[GGA-PBE] MoSSe, freestanding sheet: mean distance to the nearest neighbour = 2.471 Å, height between the outermost atoms = 3.335 Å, lattice constant a = 3.217 Å, mean distance from the Mo site to its 6 nearest neighbours = 2.498 Å
[GGA-PBE] Ca3Hf3Al2C2 (P-4m2), +1% uniaxial strain along [110], other dimensions held: mean distance to the nearest neighbour = 2.501 Å, shortest distance from C to its first shell of neighbours = 2.178 Å, longest distance from C to its first shell of neighbours = 2.560 Å
[GGA-PBEsol] BaCdPb2 (Amm2, orthorhombic), keeping the BaCdSn2 lattice: mean distance to the nearest neighbour = 3.149 Å, mean distance from the Pb site to its first shell of neighbours = 3.205 Å
[GGA-PBEsol] Sr2ScNbO6 (Pmm2, orthorhombic), keeping the Ba2ScNbO6 lattice: mean distance to the nearest neighbour = 2.106 Å, mean distance from the Sr site to its 12 nearest neighbours = 2.922 Å